rev-vdW-DF2 predicts that MoReS2Te2 [P-6m2] has a mean density of states in a window of roughly ±0.2 eV centred on EF of 0.488 states/eV per atom. LDA+SOC predicts that TaMoS2Se2 [P3m1] has a mean density of states in a window of roughly ±0.2 eV centred on EF of 0.409 states/eV per atom. DFT (PBEsol) gives Ti4CN3 [Pm-3m] a mean density of states in a window of roughly ±0.2 eV centred on EF of 0.361 states/eV per atom. DFT (PBEsol) gives Ag3Zn3AlSn [Pm] (lattice fixed to that of Ag3Zn3InSn) (remark: doubtful) a mean density of states in a window of roughly ±0.2 eV centred on EF of 0.314 states/eV per atom.